First-principles data

ordered GaP0.8As0.2 (space group I-4m2, #119) / mTASK / direction-averaged hole mass mh (harmonic mean): 0.223 m_e
AlSc2YN4 (space group Pm, #6) / DFT (r2SCAN) / direction-averaged hole mass mh (harmonic mean): 0.604 m_e
ordered Ti0.25Zr0.75 (space group Pm-3m, #221) / WC / N(E) within ~0.2 eV of EF: 1.540 states/eV per atom / mean magnitude of the group velocity on the Fermi surface: 4.003 10⁵ m/s
NbAlBa2O6 (space group Fm-3m, #225) / MACE-MPA-0 (machine-learned potential) (remark: without LO-TO splitting) / highest Γ-point phonon frequency: 731 cm⁻¹
Ag2GaBO4 (space group I-4) / DFT (r2SCAN) / lowest optical phonon frequency at Γ (imaginary shown as negative): 64.09 cm⁻¹
Al2CTe (space group P-4m2, #115) / DFT (PBEsol) / elastic tensor component C13: 65.14 GPa / elastic tensor component C33: 143.9 GPa / elastic tensor component C44: 47.89 GPa / Poisson's ratio (Voigt–Reuss–Hill average): 0.306 / speed of sound (longitudinal, polycrystalline): 5.854 km s⁻¹ / vt (polycrystal): 3.096 km s⁻¹
SrTeF6 (space group Fm-3m, #225), on the lattice of CaTeF6 / hybrid DFT (HSE06) / computed direct gap Eg,dir: 5.655 eV
Lu4Ba3O9 (space group R32, #155) / DFT (PBEsol) / lowest optical phonon frequency at Γ (imaginary shown as negative): 17.64 cm⁻¹ / direction-averaged optical dielectric constant: 4.420 / polarization-averaged long-wavelength refractive index: 2.102 / double refraction (ne − no): 0.048
cubic BP, +2% uniaxial strain along [110] / PBE0 / computed E_gap: 2.44 eV; vs measured: unstrained BP (adamantine, F-43m): band gap = 2.0 eV (300 K)
ordered WS0.5Se1.5 (space group P3m1, #156) / r²SCAN+rVV10 / density ρ: 8.816 g/cc / nearest-neighbor distance averaged over all atoms: 2.491 Å / average distance from Se to its 3 nearest neighbors: 2.526 Å
Cd2SiO4 (space group I-42m, #121) / DFT (r2SCAN) / volume: 15.3 Å^3/atom
PdCs2H4 (space group P42/mnm, #136), +1.2% uniaxial strain along [001] / DFT (PBEsol) / static dielectric constant: 6.3
TiSn2S3Se3 (space group P3m1) / r²SCAN+D3(BJ) / density ρ: 4.887 g/cc / nearest-neighbor distance averaged over all atoms: 2.571 Å / a: 3.664 Å / length of lattice vector c: 18.07 Å / mean Ti-site bond distance (CN = 6): 2.528 Å
CsRbK2OI2 (space group I4mm) / DFT-LDA (remark: without LO-TO splitting) / highest Γ-point phonon frequency: 277 cm⁻¹
Sn4GaZnRu6 (space group P6/mmm, #191) / DFT (r2SCAN) (remark: doubtful) / elastic tensor component C44: 57.76 GPa / Poisson's ratio (Voigt–Reuss–Hill average): 0.327 / speed of sound (longitudinal, polycrystalline): 4.978 km s⁻¹ / vt (polycrystal): 2.526 km s⁻¹ / Debye temperature ΘD from the average sound velocity: 315.8 K
Sr2SH2 (space group I4/mmm, #139), on the lattice of Ba2SH2 / SCAN / computed E_gap: 2.63 eV
Sr2PtPd3 (space group R-3m) / r²SCAN+SOC / formation energy per atom: -0.73 eV atom⁻¹
MgLa2Al (space group P4/mmm) / mBEEF / N(E) within ~0.2 eV of EF: 0.776 states/eV per atom / mean magnitude of the group velocity on the Fermi surface: 2.639 10⁵ m/s
AsSBr (space group P-1, #2) / vdW-DF3-opt2 (remark: doubtful: the cell is unstable against strain in DFT) / bulk modulus B0: 24 GPa
CuMgO2 (space group Cmme, #67), +3% uniaxial strain along [010] / r²SCAN+D3(BJ) / volume: 9.3 Å^3/atom
In3Al3Fe4Mn2 (space group I4/mmm, #139) / PBEsol+DMFT / largest long-lived d-shell local moment in the paramagnetic state: 3.059 μB / max. d-shell μ_inst: 3.313 μB
Al2Te5 (space group Cc), on the lattice of In2Te5 / r²SCAN+D3(BJ) / lowest optical phonon frequency at Γ (imaginary shown as negative): 15.28 cm⁻¹
In2AgCa3 (space group P4/mmm, #123) / DFT (r2SCAN) / unscreened plasma energy averaged over polarisation directions: 5.830 eV / free-carrier plasma energy in the ab plane: 5.968 eV / c-axis Drude plasma frequency: 5.542 eV / bulk resistivity × MFP, directional mean: 13.01 10⁻¹⁶ Ω m² / basal-plane ρλ: 12.27 10⁻¹⁶ Ω m² / out-of-plane (c-axis) ρλ product: 14.77 10⁻¹⁶ Ω m²
In4AlP2N3 (space group Imm2) / MS-PBEl / volume: 18.3 Å^3/atom
Pd2InTi (space group P4/mmm) / r²SCAN-L / computed E_gap: 0.00 eV
B3 BeTe, +1.2% biaxial strain in the (110) plane / GFN1-xTB (tight binding) / strain energy Es: 3.779 meV/atom / average of the two in-plane principal stresses (tension taken as positive): 2.329 GPa
Sn3Mg2S3Se2 (space group R-3m, #166), on the lattice of Mg2Pb3S3Se2 / hybrid DFT (HSE06) / computed direct gap Eg,dir: 0.752 eV
Zn3MgSr (space group I-4m2, #119) / PET-MAD-S 1.6 (machine-learned potential) / bulk modulus B0: 42 GPa
PtMgH4 (space group Immm, #71) / DFT (PBEsol) / volume: 9.5 Å^3/atom
GaBP2 (space group R3m), +1.5% uniaxial strain along [1-100] / rev-vdW-DF2 / strain energy Es: 2.009 meV/atom / axial stress under uniaxial loading (tensile positive): 2.668 GPa
SnAuIrHf (space group I-4m2, #119), on the lattice of HfIrRhSn / DFT (PBEsol) / N(E) within ~0.2 eV of EF: 0.340 states/eV per atom / mean magnitude of the group velocity on the Fermi surface: 3.290 10⁵ m/s
LuNaTe2 (space group P-3m1, #164) / hybrid DFT (HSE06) (remark: doubtful: it includes the strain energy of another functional's geometry) / formation energy per atom: -1.47 eV atom⁻¹